DFT results

amorphous oxide of In and Ga in the atomic ratio 3:1, O atom (bonded to 2 In and 1 Ga at 1.83 to 2.20 Å), no defects, quench #6 by LAK on r²SCAN geometries (remark: such values missed their lab check; a learned potential made the glass; the sign means little, as η is near 1) -> ¹⁷O quadrupole coupling constant (C_Q) -3.26 MHz
amorphous In-Ga-Zn oxide (In:Ga:Zn = 3:1:1), O atom (bonded to 2 In and 1 Ga; 2.95 Å from the defect) at an O vacancy holding one H (charge +1; as H on metal; the missing O was bonded to 2 In, 1 Ga and 1 Zn; nearest metals Ga at 1.7 Å, In at 2.2 Å, In at 2.3 Å, Zn at 2.7 Å and Ga at 3.2 Å) by r2SCAN meta-GGA (remark: such values missed their lab check; a learned potential made the glass; includes a lasting rearrangement of the glass) -> ¹⁷O quadrupole coupling constant (C_Q) 5.03 MHz, ηQ 0.13
In2O3 in the amorphous phase, O atom (bonded to 3 In; 3.86 Å from the defect) at interstitial H (charge -1; as a hydroxyl; nearest metals In at 2.5 Å, In at 2.7 Å, In at 2.8 Å, In at 2.9 Å and In at 2.9 Å) by HSE06 on r²SCAN geometries (remark: such values missed their lab check; a learned potential made the glass; it may ionize in a larger cell; metals trap two of the electrons, and in HSE06 such forms are almost never as stable as charge +1; includes a lasting rearrangement of the glass) -> ¹⁷O quadrupole coupling constant (C_Q) 4.55 MHz
amorphous oxide of In and Zn in the atomic ratio 1:3, O atom (bonded to 4 Zn; 3.18 Å from the defect) at an O vacancy holding two H (charge +2; as one H on metal and a hydroxyl; the missing O was bonded to 4 Zn; nearest metals Zn at 1.9 Å, Zn at 1.9 Å, Zn at 2.1 Å, Zn at 3.2 Å and Zn at 3.4 Å) by LAK on r²SCAN geometries (remark: such values missed their lab check; a learned potential made the glass) -> ¹⁷O quadrupole coupling constant (C_Q) -2.60 MHz
amorphous oxide of In and Zn in the atomic ratio 1:5, O atom (bonded to 2 In and 2 Zn; 2.98 Å from the defect) at interstitial H (charge +1; as a hydroxyl; nearest metals Zn at 2.4 Å, Zn at 2.4 Å, Zn at 2.5 Å, Zn at 2.6 Å and Zn at 2.7 Å) by r2SCAN meta-GGA (remark: such values missed their lab check; a learned potential made the glass; includes a lasting rearrangement of the glass) -> ¹⁷O quadrupole coupling constant (C_Q) -2.24 MHz, ηQ 0.70
amorphous oxide of Ga and Zn in the atomic ratio 1:1, O atom (bonded to 2 Ga and 1 Zn; 3.39 Å from the defect) at interstitial H (charge -1; as a hydroxyl; nearest metals Zn at 2.5 Å, Zn at 2.6 Å, Zn at 3.0 Å, Ga at 3.0 Å and Zn at 3.2 Å) by HSE06 on r²SCAN geometries (remark: such values missed their lab check; a learned potential made the glass; metals trap two of the electrons) -> ¹⁷O quadrupole coupling constant (C_Q) 5.09 MHz
amorphous oxide of In and Ga in the atomic ratio 1:1, O atom (bonded to 3 In and 1 Ga; 2.65 Å from the defect) at an O vacancy with one H 3.2 Å away (charge -1; as H on metal; the missing O was bonded to 3 In and 1 Ga; the metals nearest to the vacant site are Ga at 1.7 Å, In at 1.8 Å, In at 2.5 Å, Ga at 3.6 Å and Ga at 3.7 Å) by LAK on r²SCAN geometries (remark: such values missed their lab check; a learned potential made the glass; metals trap two of the electrons, and in HSE06 such forms are almost never as stable as charge +1) -> ¹⁷O quadrupole coupling constant (C_Q) -1.83 MHz
amorphous oxide of In and Zn in the atomic ratio 1:2, O atom (bonded to 1 In and 3 Zn at 1.92 to 2.28 Å), no defects, quench #5 by LAK on r²SCAN geometries (remark: such values missed their lab check; a learned potential made the glass) -> ¹⁷O quadrupole coupling constant (C_Q) 4.00 MHz
amorphous oxide of Ga and Zn in the atomic ratio 2:1, O atom (bonded to 2 Ga and 1 Zn; to 2 Ga without the defect; 3.05 Å from the defect) at interstitial H (charge +1; as a hydroxyl; nearest metals Ga at 2.4 Å, Ga at 2.6 Å, Zn at 2.6 Å, Ga at 2.6 Å and Zn at 3.2 Å) by r2SCAN meta-GGA (remark: such values missed their lab check; a learned potential made the glass) -> ¹⁷O quadrupole coupling constant (C_Q) 6.22 MHz, ηQ 0.45
amorphous indium gallium zinc oxide with an atomic ratio of In:Ga:Zn = 2:3:1, O atom (bonded to 1 In and 2 Ga; 4.00 Å from the defect) at an O vacancy holding one H (charge +1; as H on metal; the missing O was bonded to 1 In, 1 Ga and 1 Zn; nearest metals In at 1.7 Å, Zn at 2.1 Å, Ga at 2.4 Å, In at 3.2 Å and In at 3.4 Å) by r2SCAN meta-GGA (remark: such values missed their lab check; a learned potential made the glass; includes a lasting rearrangement of the glass) -> ¹⁷O quadrupole coupling constant (C_Q) 4.14 MHz, ηQ 0.59
amorphous oxide of In and Zn in the atomic ratio 1:1, O atom (bonded to 3 In and 1 Zn at 2.02 to 2.24 Å), no defects, quench #6 by r²SCAN with semicore states (remark: such values missed their lab check; a learned potential made the glass) -> ¹⁷O quadrupole coupling constant (C_Q) 2.32 MHz
amorphous indium gallium zinc oxide with an atomic ratio of In:Ga:Zn = 2:1:2, O atom (bonded to 2 In and 2 Ga at 1.91 to 2.38 Å), no defects, quench #7 by r²SCAN with semicore states (remark: such values missed their lab check; a learned potential made the glass) -> ¹⁷O quadrupole coupling constant (C_Q) 3.18 MHz
amorphous indium gallium zinc oxide with an atomic ratio of In:Ga:Zn = 5:1:3, O atom (bonded to 4 In; 3.57 Å from the defect) at an O vacancy holding one H (charge -1; as H on metal; the missing O was bonded to 3 In and 1 Zn; nearest metals In at 2.0 Å, In at 2.0 Å, Zn at 2.3 Å, In at 2.5 Å and In at 3.7 Å) by r2SCAN meta-GGA (remark: such values missed their lab check; a learned potential made the glass; it may ionize in a larger cell; metals trap two of the electrons, and in HSE06 such forms are almost never as stable as charge +1) -> ¹⁷O quadrupole coupling constant (C_Q) 3.23 MHz, ηQ 0.66
amorphous oxide of In and Zn in the atomic ratio 5:1, O atom (bonded to 4 In; 3.88 Å from the defect) at interstitial H (charge -1; as a hydroxyl; nearest metals Zn at 2.5 Å, Zn at 2.6 Å, In at 2.7 Å, In at 2.7 Å and In at 2.8 Å) by HSE06 on r²SCAN geometries (remark: such values missed their lab check; a learned potential made the glass; it may ionize in a larger cell; metals trap two of the electrons, and in HSE06 such forms are almost never as stable as charge +1) -> ¹⁷O quadrupole coupling constant (C_Q) -1.47 MHz
amorphous indium gallium zinc oxide with an atomic ratio of In:Ga:Zn = 10:1:1, O atom (bonded to 3 In; 2.80 Å from the defect) at an O vacancy holding two H (charge 0; as two H on metals; the missing O was bonded to 2 Ga and 1 Zn; nearest metals Ga at 1.6 Å, Ga at 2.1 Å, Zn at 2.1 Å, Ga at 3.2 Å and In at 3.5 Å) by LAK on r²SCAN geometries (remark: such values missed their lab check; a learned potential made the glass; includes a lasting rearrangement of the glass) -> ¹⁷O quadrupole coupling constant (C_Q) 2.52 MHz
amorphous indium gallium zinc oxide with an atomic ratio of In:Ga:Zn = 1:3:6, O atom (bonded to 4 Zn; 2.52 Å from the defect) at an O vacancy (charge 0; the missing O was bonded to 1 Ga and 2 Zn; nearest metals Zn at 1.3 Å, Ga at 1.6 Å, Ga at 2.8 Å, Zn at 2.9 Å and Zn at 3.4 Å) by r2SCAN meta-GGA (remark: such values missed their lab check; a learned potential made the glass) -> ¹⁷O quadrupole coupling constant (C_Q) 2.24 MHz, ηQ 0.80
amorphous InGaZnO4 (cooled at 3 K/ps), O atom (bonded to 1 Ga and 3 Zn; 3.62 Å from the defect) at interstitial H (charge -1; as a hydroxyl; nearest metals Ga at 2.4 Å, Ga at 2.4 Å, Zn at 2.6 Å, Ga at 3.2 Å and Ga at 3.3 Å) by LAK on r²SCAN geometries (remark: such values missed their lab check; a learned potential made the glass; it may ionize in a larger cell; metals trap two of the electrons, and in HSE06 such forms are almost never as stable as charge +1) -> ¹⁷O quadrupole coupling constant (C_Q) -2.73 MHz
amorphous Ga-Zn oxide (Ga:Zn = 1:5), O atom (bonded to 1 Ga and 2 Zn at 1.83 to 1.96 Å), defect-free, quenched sample 4 by LAK on r²SCAN geometries (remark: such values missed their lab check; a learned potential made the glass) -> ¹⁷O quadrupole coupling constant (C_Q) 4.45 MHz
amorphous oxide of In and Zn in the atomic ratio 2:1, O atom (bonded to 3 In and 1 Zn at 1.97 to 2.35 Å), no defects, quench #6 by r²SCAN with semicore states (remark: such values missed their lab check; a learned potential made the glass) -> ¹⁷O quadrupole coupling constant (C_Q) 5.40 MHz
amorphous indium gallium zinc oxide with an atomic ratio of In:Ga:Zn = 1:2:1, O atom (neighbours Zn at 1.99 Å (which has 4 O), Zn at 2.02 Å (5 O), In at 2.09 Å (5 O), In at 2.11 Å (6 O); 2.61 Å from the defect) at an O vacancy holding one H (charge +1; as H on metal; the missing O was bonded to 1 In and 2 Ga; nearest metals Ga at 1.6 Å, Ga at 2.8 Å, In at 2.8 Å, In at 2.9 Å and Zn at 3.2 Å) by r2SCAN meta-GGA (remark: such values missed their lab check; a learned potential made the glass) -> ¹⁷O quadrupole coupling constant (C_Q) 2.61 MHz, ηQ 0.28
amorphous indium gallium zinc oxide with an atomic ratio of In:Ga:Zn = 3:2:1, O atom (bonded to 2 In, 1 Ga and 1 Zn; 3.76 Å from the defect) at interstitial H (charge -1; as a hydroxyl; nearest metals Ga at 2.4 Å, In at 2.7 Å, Ga at 2.8 Å, Ga at 3.0 Å and Ga at 3.0 Å) by LAK on r²SCAN geometries (remark: such values missed their lab check; a learned potential made the glass; metals trap two of the electrons, and in HSE06 such forms are almost never as stable as charge +1) -> ¹⁷O quadrupole coupling constant (C_Q) 2.49 MHz
amorphous indium gallium zinc oxide with an atomic ratio of In:Ga:Zn = 4:1:1, O atom (bonded to 2 In and 1 Ga; to 3 In and 1 Ga without the defect; 2.90 Å from the defect) at an O vacancy holding two H (charge +2; as one H on metal and a hydroxyl; the missing O was bonded to 3 In; nearest metals In at 2.1 Å, In at 2.1 Å, In at 2.2 Å, In at 3.0 Å and In at 3.5 Å) by r2SCAN meta-GGA (remark: such values missed their lab check; a learned potential made the glass; the structure isn't a minimum in HSE06) -> ¹⁷O quadrupole coupling constant (C_Q) 3.54 MHz, ηQ 0.88
amorphous oxide of In and Ga in the atomic ratio 1:5, O atom (bonded to 1 In and 2 Ga; 3.67 Å from the defect) at an O vacancy holding two H (charge +2; as one H on metal and a hydroxyl; the missing O was bonded to 3 Ga; nearest metals Ga at 1.9 Å, Ga at 2.2 Å, Ga at 2.3 Å, In at 3.5 Å and Ga at 3.7 Å) by LAK on r²SCAN geometries (remark: such values missed their lab check; a learned potential made the glass) -> ¹⁷O quadrupole coupling constant (C_Q) 4.94 MHz
amorphous In-Ga-Zn oxide (In:Ga:Zn = 2:1:3), O atom (bonded to 1 In and 3 Zn; to 1 In and 2 Zn without the defect; 3.00 Å from the defect) at an O vacancy holding two H (charge 0; as two H on metals; the missing O was bonded to 1 Ga and 3 Zn; nearest metals Zn at 1.9 Å, Zn at 2.0 Å, Zn at 2.5 Å, Ga at 3.2 Å and Zn at 3.3 Å) by LAK on r²SCAN geometries (remark: such values missed their lab check; a learned potential made the glass) -> ¹⁷O quadrupole coupling constant (C_Q) 3.81 MHz